First-principles data

At the r2SCAN level, trigonal Be1 Ru48 Ta16 [#156] (ISPIN = 1) shows a density of 13.61 g/cm³, a cohesive energy of 6.59 eV/atom and a states at Fermi level of 0.935 per eV per atom. According to r2SCAN, orthorhombic Pt4 Si4 Tb3 [#71] has a density of 11.67 g/cm³, an energy above competing phases of 65 meV/atom and a states at Fermi level of 0.35 per eV per atom. According to r2SCAN, orthorhombic Ga1 Ge1 Hf1 [#63] has a density of 10.08 g/cm³, an energy above competing phases of 19 meV/atom, a cohesive energy of 4.88 eV/atom and a states at Fermi level of 0.36 per eV per atom. At the r2SCAN level, orthorhombic Ni1 Y3 [#62] shows a density of 5.07 g/cm³, an energy above competing phases of -11 meV/atom, a cohesive energy of 4.46 eV/atom and a states at Fermi level of 0.94 per eV per atom. According to PBEsol, orthorhombic Au2 La1 [#74] has a density of 12.84 g/cm³, an energy above competing phases of -44 meV/atom and a states at Fermi level of 0.80 per eV per atom. According to r2SCAN, tetragonal Rb2 S4 Sn1 Zn1 [#82] has a density of 3.52 g/cm³, an energy above competing phases of 29 meV/atom and a cohesive energy of 3.29 eV/atom. At the r2SCAN level, monoclinic Al7 B1 N8 [#8] shows a density of 3.30 g/cm³, an energy above competing phases of 136 meV/atom and a cohesive energy of 5.82 eV/atom. At the r2SCAN level, tetragonal Ag1 In1 S4 Zn2 [#82] shows a density of 4.57 g/cm³, an energy above competing phases of 13 meV/atom and a cohesive energy of 3.27 eV/atom. At the r2SCAN level, triclinic Ag1 Cu7 Ga8 O16 [#1] shows a density of 5.77 g/cm³, an energy above competing phases of 171 meV/atom and a cohesive energy of 4.41 eV/atom. According to r2SCAN+rVV10, tetragonal Al1 Au1 Se2 [#84] has a density of 5.77 g/cm³, an energy above competing phases of 66 meV/atom and a cohesive energy of 3.82 eV/atom. According to r2SCAN, DyCu3Ga2 [P6/mmm] has a density of 8.77 g/cm³, an energy above competing phases of 67 meV/atom and a states at Fermi level of 0.41 per eV per atom. At the r2SCAN+rVV10 level, Tb3AlC [Pm-3m] shows a density of 7.33 g/cm³, an energy above competing phases of -59 meV/atom and a states at Fermi level of 0.16 per eV per atom.